Stillinger-Weber (force field) run on cubic Zn₃CdTe₄ (space group P4̄3m) finished: longitudinal speed of sound in a polycrystal = 3.793 km/s, transverse speed of sound in a polycrystal = 1.944 km/s, elastic Debye temperature = 209.4 K